Calculated properties

Compound & System & Functional & Remark & Result \\
\hline
OH⁻-mediated Si–O bond scission in the SiO$_{2}$ model cluster SiF$_{3}$-OSiF$_{3}$ in water & 3 further explicit waters, etchant at 1 mol/L, associative path & ωB97M-V/SMD//B3LYP-D4 & this method missed its lab check; no saddle was found, so a constrained structure stands in for it; in ωB97M-V/SMD it lies below a neighboring minimum, so is no barrier from that side & first transition-state free energy referenced to the reactants at infinite separation (silicon–oxygen bond formation, 25 °C) 32.3 kJ/mol \\
breaking of the silicon-silicon bond in SiHF$_{2}$-SiH$_{3}$ (a molecular model of silicon) by the OH⁻ ion in water & 3 further explicit waters, etchant at 1 mol/L, associative path & PBE0-D3(BJ)/SMD//B3LYP-D4 & this method missed its lab check; no saddle was found, so a constrained structure stands in for it & first transition-state free energy with respect to infinitely separated reactants (silicon–oxygen bond formation and hydrogen transfer, 25 °C) 36.1 kJ/mol \\
aqueous oxidation of the Si-Si bond of Si(OSiH3)(SiH3)2-SiH3 (a cluster model of silicon under its native oxide) by peracetic acid & 3 further explicit waters, etchant at 1 mol/L, multistep oxidation & LC-ωPBE-D3(BJ)/SMD//B3LYP-D4 & this method missed its lab check; in ωB97M-V/SMD it lies below a neighboring minimum, so is no barrier from that side & free energy of TS1 with respect to the isolated reactants at 25 °C (Si–O formation with 2 H transfers) 71.8 kJ/mol \\
aqueous cleavage of the Si-Ge bond of Si(OSiH3)2(GeH3)-GeH3 (a cluster model of SiGe under its native oxide) by F⁻ & 3 further explicit waters, etchant at 1 mol/L, associative path & r2SCAN-D4/SMD//B3LYP-D4 & this method missed its lab check; in ωB97M-V/SMD it lies below a neighboring minimum, so is no barrier from that side & first transition-state free energy referenced to the reactants at infinite separation (silicon–fluorine bond formation, 25 °C) 32.5 kJ/mol; G(TS3, Si-O forming) − G(separated reactants) at 25 °C 36.4 kJ/mol; TS4 Gibbs energy ΔG referenced to the separate reactants at 25 °C (transfer of hydrogen) 20.5 kJ/mol \\
Si-O scission by HF$_{2}$⁻(aq) in Si(OH)$_{3}$-OGa(OH)$_{2}$(H$_{2}$O) (Ga silicate cluster) & 3 further explicit waters, etchant at 1 mol/L, associative path & r2SCAN-D4/SMD//B3LYP-D4 & this method missed its lab check; in ωB97M-V/SMD it lies below a neighboring minimum, so is no barrier from that side; includes the metal's uptake of water; the metal may hold too few waters; forms with a further bridge, which can be much lower, were left out & first transition-state free energy referenced to the reactants at infinite separation (silicon–fluorine bond formation, 25 °C) 11.5 kJ/mol \\
the aqueous cleavage of the Ge-O bond of GeF3-OSiH3 (a cluster model of SiGe's oxide) by HF with H3O⁺ & 3 further explicit waters, etchant at 1 mol/L, its parts already together, associative path & PBE0-D3(BJ)/SMD//B3LYP-D4 & this method missed its lab check; no saddle was found, so a constrained structure stands in for it; in ωB97M-V/SMD it lies below a neighboring minimum, so is no barrier from that side & first transition-state free energy with respect to infinitely separated reactants (germanium–fluorine bond formation and hydrogen transfer, 25 °C) 34.8 kJ/mol \\
wet-etch step in which HF and H$_{3}$O⁺ in water jointly break the Ge-O bond of the GeO$_{2}$ cluster model Ge(OH)F$_{2}$-OGe(OH)$_{3}$ & 3 further explicit waters, etchant at 1 mol/L, its parts already together, associative path & PBE0-D3(BJ)/SMD//B3LYP-D4 & this method missed its lab check; in ωB97M-V/SMD it lies below a neighboring minimum, so is no barrier from that side & first transition-state free energy with respect to infinitely separated reactants (germanium–fluorine bond formation and hydrogen transfer, 25 °C) 25.7 kJ/mol; ΔG(TS3, H transfer) vs. separated reactants at 25 °C -10.5 kJ/mol \\
aqueous cleavage of the Si-O bond of Si(OSiH3)(OH)2-OSiH3 (a cluster model of SiO2) by water (helped by NH4⁺) & 3 further explicit waters, etchant at 1 mol/L, associative path & ωB97M-V/C-PCM//B3LYP-D4 & this method missed its lab check; in ωB97M-V/SMD it lies below a neighboring minimum, so is no barrier from that side & first transition-state free energy referenced to the reactants at infinite separation (silicon–oxygen bond formation, 25 °C) 66.5 kJ/mol; ΔG(TS3, H transfer) vs. separated reactants at 25 °C 90.0 kJ/mol \\
aqueous oxidation of the Si-Si bond of SiH-Si under the dimer of a nine-atom cage cut from Si(100) and capped with H (a cluster model of silicon) by HO2⁻ & 3 further explicit waters, etchant at 1 mol/L, multistep oxidation & PBE0-D3(BJ)/SMD//B3LYP-D4 & this method missed its lab check; the vibrations don't confirm a saddle & first transition-state free energy referenced to the reactants at infinite separation (silicon–oxygen bond formation, 25 °C) 32.9 kJ/mol \\
the aqueous cleavage of the B-O bond of BF2-OSi(OH)3 (a cluster model of borosilicate glass) by F⁻ & 3 further explicit waters, etchant at 1 mol/L, associative path & PBE0-D3(BJ)/SMD//B3LYP-D4 & this method missed its lab check; no saddle was found, so a constrained structure stands in for it; in ωB97M-V/SMD it lies below a neighboring minimum, so is no barrier from that side & first transition-state free energy referenced to the reactants at infinite separation (boron–oxygen bond formation, 25 °C) 8.3 kJ/mol \\
wet-etch step in which aqueous F⁻ breaks the Si-Br bond of Si(SiH$_{3}$)$_{3}$-Br (a model cluster for silicon previously etched with a halogen) & 3 further explicit waters, etchant at 1 mol/L, associative path & DLPNO-CCSD(T)/CBS//B3LYP-D4 plus ωB97M-V/SMD solvation & this method missed its lab check; no saddle was found, so a constrained structure stands in for it; in ωB97M-V/SMD it lies below a neighboring minimum, so is no barrier from that side & first transition-state free energy referenced to the reactants at infinite separation (silicon–fluorine bond formation, 25 °C) 40.6 kJ/mol \\
Ge–H bond oxidation in Ge(GeH$_{3}$)$_{2}$F-H (Ge cluster model) by aqueous HO$_{2}$⁻ & 3 further explicit waters, etchant at 1 mol/L, multistep oxidation & r2SCAN-D4/SMD//B3LYP-D4 & this method missed its lab check; no saddle was found, so a constrained structure stands in for it & first transition-state free energy referenced to the reactants at infinite separation (germanium–oxygen bond formation, 25 °C) 15.6 kJ/mol \\
aqueous-phase oxidation of Ga(OH)$_{2}$(H$_{2}$O)-AsH$_{2}$ (a model cluster for GaAs) with Br$_{2}$ at the Ga-As bond & 3 further explicit waters, etchant at 1 mol/L, multistep oxidation & ωB97M-V/SMD//B3LYP-D4 & this method missed its lab check; no saddle was found, so a constrained structure stands in for it; includes the metal's uptake of water; the metal may hold too few waters & Gibbs energy of the first transition state relative to the separated reactants (As-Br forms and Br-Br breaks, 25 °C) 12.9 kJ/mol \\
aqueous cleavage of the Sn-O bond of Sn(CH3)(OH)2-OSn(OH)2CH3 (a cluster model of a tin-oxo resist) by Cl⁻ & 3 further explicit waters, etchant at 1 mol/L, a path on which the metal first binds the new group & ωB97M-V/SMD//B3LYP-D4 & this method missed its lab check; in ωB97M-V/SMD it lies below a neighboring minimum, so is no barrier from that side; includes the metal's uptake of water; the metal may hold too few waters; forms with a further bridge, which can be much lower, were left out & first transition-state free energy referenced to the reactants at infinite separation (tin–chlorine bond formation, 25 °C) 4.8 kJ/mol \\
aqueous cleavage of the Si-H bond of SiH-H on an edge of a ten-atom cage cut from silicon and capped with H, as on a (100) face (a cluster model of silicon) by HF & 3 further explicit waters, etchant at 1 mol/L, associative path & r2SCAN-D4/SMD//B3LYP-D4 & this method missed its lab check; in ωB97M-V/SMD it lies below a neighboring minimum, so is no barrier from that side & free energy of TS1 with respect to the isolated reactants at 25 °C (Si–F formation with 2 H transfers) 69.2 kJ/mol \\
the aqueous cleavage of the Si-Cl bond of Si(SiH3)3-Cl (a cluster model of silicon after a halogen's etch) by water & 3 further explicit waters, in pure water, associative path & ωB97M-V/SMD//B3LYP-D4 & this method missed its lab check; no saddle was found, so a constrained structure stands in for it & first transition-state free energy referenced to the reactants at infinite separation (silicon–oxygen bond formation, 25 °C) 23.3 kJ/mol \\
the aqueous cleavage of the Si-O bond of Si-OH at a corner of the cube Si8O12, whose other corners bear H (a cluster model of SiO2) by HF & 3 further explicit waters, etchant at 1 mol/L, associative path & PBE0-D3(BJ)/SMD//B3LYP-D4 & this method missed its lab check; in ωB97M-V/SMD it lies below a neighboring minimum, so is no barrier from that side & first transition-state free energy with respect to infinitely separated reactants (silicon–fluorine bond formation and hydrogen transfer, 25 °C) 41.7 kJ/mol \\
aqueous-phase oxidation of GeF$_{3}$-SiH$_{3}$ (a model cluster for SiGe) with H$_{2}$O$_{2}$ at the Ge-Si bond & 3 further explicit waters, etchant at 1 mol/L, multistep oxidation & ωB97M-V/C-PCM//B3LYP-D4 & this method missed its lab check; no saddle was found, so a constrained structure stands in for it & Gibbs energy of the first transition state relative to the separated reactants (Si-O forms, Ge-Si breaks and 2 H transfers, 25 °C) 25.1 kJ/mol \\
aqueous-phase oxidation of SiH(GeH$_{3}$)(OH)-GeH$_{3}$ (a model cluster for SiGe) with H$_{2}$O$_{2}$ at the Si-Ge bond & 3 further explicit waters, etchant at 1 mol/L, multistep oxidation & LC-ωPBE-D3(BJ)/SMD//B3LYP-D4 & this method missed its lab check; in ωB97M-V/SMD it lies below a neighboring minimum, so is no barrier from that side & first transition-state free energy with respect to infinitely separated reactants (silicon–oxygen bond formation and hydrogen transfer, 25 °C) 75.8 kJ/mol; TS2 free energy referenced to the free reactants (H-transfer step, T = 25 °C) 81.5 kJ/mol \\
aqueous cleavage of the Si-Si bond of Si(OSiH3)(SiH3)(OH)-SiH3 (a cluster model of silicon with oxygen) by water & 3 further explicit waters, in pure water, associative path & LC-ωPBE-D3(BJ)/SMD//B3LYP-D4 & this method missed its lab check; in ωB97M-V/SMD it lies below a neighboring minimum, so is no barrier from that side & free energy of TS1 with respect to the isolated reactants at 25 °C (Si–O formation with 2 H transfers) 79.4 kJ/mol; ΔG(TS3, H transfer) vs. separated reactants at 25 °C 82.5 kJ/mol \\
the aqueous cleavage of the Si-C bond of SiF3-CH3 (a cluster model of a low-k organosilicate) by HF & 1 further explicit water, etchant at 1 mol/L, associative path & DLPNO-CCSD(T)/CBS//B3LYP-D4 plus ωB97M-V/SMD solvation & this method missed its lab check; in ωB97M-V/SMD it lies below a neighboring minimum, so is no barrier from that side & first transition-state free energy with respect to infinitely separated reactants (silicon–fluorine bond formation and hydrogen transfer, 25 °C) 57.9 kJ/mol \\
HF$_{2}$⁻-mediated Si–O bond scission in the SiO$_{2}$ model cluster SiF$_{3}$-OSiH$_{3}$ in water & 3 further explicit waters, etchant at 1 mol/L, associative path & DLPNO-CCSD(T)/CBS//B3LYP-D4 plus ωB97M-V/SMD solvation & this method missed its lab check; in ωB97M-V/SMD it lies below a neighboring minimum, so is no barrier from that side & first transition-state free energy with respect to infinitely separated reactants (silicon–fluorine bond formation and hydrogen transfer, 25 °C) 24.0 kJ/mol; ΔG(TS3, H transfer) vs. separated reactants at 25 °C -29.2 kJ/mol \\
aqueous-phase rupture of the W–O linkage in WO$_{2}$(OH)-OWO$_{2}$OH, a cluster mimicking WO$_{3}$, by a pair of HF molecules & 3 further explicit waters, etchant at 1 mol/L, its parts already together, a path on which the metal first binds the new group & LC-ωPBE-D3(BJ)/SMD//B3LYP-D4 & this method missed its lab check; in ωB97M-V/SMD it lies below a neighboring minimum, so is no barrier from that side; includes the metal's uptake of water; the metal may hold too few waters; forms with a further bridge, which can be much lower, were left out & first transition-state free energy referenced to the reactants at infinite separation (tungsten–fluorine bond formation, 25 °C) 11.1 kJ/mol \\
aqueous reaction in which F⁻ breaks the Ge-Ge bond of the Ge model cluster GeF$_{3}$-GeH$_{3}$ & 3 further explicit waters, etchant at 1 mol/L, associative path & ωB97M-V/C-PCM//B3LYP-D4 & this method missed its lab check; no saddle was found, so a constrained structure stands in for it; in ωB97M-V/SMD it lies below a neighboring minimum, so is no barrier from that side & first transition-state free energy referenced to the reactants at infinite separation (germanium–fluorine bond formation, 25 °C) 34.4 kJ/mol \\
the aqueous cleavage of the Si-C bond of SiF3-CH2SiH3 (a cluster model of SiC or SiCO) by acid hydrolysis with H3O⁺ & 3 further explicit waters, etchant at 1 mol/L, associative path & DLPNO-CCSD(T)/CBS//B3LYP-D4 plus ωB97M-V/SMD solvation & this method missed its lab check; in ωB97M-V/SMD it lies below a neighboring minimum, so is no barrier from that side; the vibrations don't confirm a saddle; probably too high, as the hydronium must stay beside the bond & first transition-state free energy referenced to the reactants at infinite separation (silicon–oxygen bond formation, 25 °C) 65.8 kJ/mol \\
silicon oxidation by aqueous H$_{2}$O$_{2}$ in the cluster approximation (Si-Si bond of Si(SiH$_{3}$)(OH)$_{2}$-SiH$_{3}$) & 3 further explicit waters, etchant at 1 mol/L, multistep oxidation & r2SCAN-D4/SMD//B3LYP-D4 & this method missed its lab check; in ωB97M-V/SMD it lies below a neighboring minimum, so is no barrier from that side & first transition-state free energy with respect to infinitely separated reactants (silicon–oxygen bond formation and hydrogen transfer, 25 °C) 53.3 kJ/mol \\
aqueous-phase oxidation of In(OH)$_{2}$(H$_{2}$O)-PH$_{2}$ (a model cluster for InP) with Cl$_{2}$ at the In-P bond & 3 further explicit waters, etchant at 1 mol/L, multistep oxidation & ωB97M-V/SMD//B3LYP-D4 & this method missed its lab check; in ωB97M-V/SMD it lies below a neighboring minimum, so is no barrier from that side; includes the metal's uptake of water; the metal may hold too few waters & Gibbs energy of the first transition state relative to the separated reactants (P-Cl forms and Cl-Cl breaks, 25 °C) 4.5 kJ/mol \\
aqueous cleavage of the Si-O bond of Si(OSiH3)2(OH)-OSiH3 (a cluster model of SiO2) by water (helped by NH4⁺) & 3 further explicit waters, etchant at 1 mol/L, associative path & r2SCAN-D4/SMD//B3LYP-D4 & this method missed its lab check; in ωB97M-V/SMD it lies below a neighboring minimum, so is no barrier from that side & free energy of TS1 with respect to the isolated reactants at 25 °C (Si–O formation with 2 H transfers) 70.5 kJ/mol; TS2 free energy referenced to the free reactants (H-transfer step, T = 25 °C) 70.0 kJ/mol; G(TS3, Si-O breaking) − ΣG(isolated reactants) at 25 °C 74.0 kJ/mol \\
cleavage of the Ge-H bond in GeH(GeH$_{3}$)$_{2}$-H (Ge cluster model) by aqueous OH⁻ & no further explicit waters, etchant at 1 mol/L, direct path with no adduct & r2SCAN-D4/SMD//B3LYP-D4 & this method missed its lab check; no saddle was found, so a constrained structure stands in for it; with so few waters the separated reactants lie too high, so the etchant seems too reactive & relative Gibbs free energy of TS1 (Ge-O bond making, Ge-H bond breaking, 25 °C, separated reactants = 0) 77.3 kJ/mol \\
wet-chemical oxidation of the Ge-Ge bond in a Ge(GeH$_{3}$)$_{2}$F-GeH$_{3}$ cluster representing germanium by aqueous HO$_{2}$⁻ & 3 further explicit waters, etchant at 1 mol/L, multistep oxidation & LC-ωPBE-D3(BJ)/SMD//B3LYP-D4 & this method missed its lab check; no saddle was found, so a constrained structure stands in for it; in ωB97M-V/SMD it lies below a neighboring minimum, so is no barrier from that side & first transition-state free energy referenced to the reactants at infinite separation (germanium–oxygen bond formation, 25 °C) 16.3 kJ/mol \\
aqueous H$_{2}$O$_{2}$ oxidation of the Si–H bond in the SiGe model cluster Si(GeH$_{3}$)$_{2}$(SiH$_{3}$)–H & 3 further explicit waters, etchant at 1 mol/L, multistep oxidation & PBE0-D3(BJ)/SMD//B3LYP-D4 & this method missed its lab check; in ωB97M-V/SMD it lies below a neighboring minimum, so is no barrier from that side & free energy of TS1 with respect to the isolated reactants at 25 °C (Si–O formation with 2 H transfers) 96.9 kJ/mol \\
Si-Si bond cleavage by aqueous OH⁻ in the Si(OSiH$_{3}$)$_{2}$(SiH$_{3}$)-SiH$_{3}$ cluster model of silicon beneath its native oxide & 3 further explicit waters, etchant at 1 mol/L, associative path & LC-ωPBE-D3(BJ)/SMD//B3LYP-D4 & this method missed its lab check; in ωB97M-V/SMD it lies below a neighboring minimum, so is no barrier from that side & first transition-state free energy with respect to infinitely separated reactants (silicon–oxygen bond formation and hydrogen transfer, 25 °C) 40.9 kJ/mol \\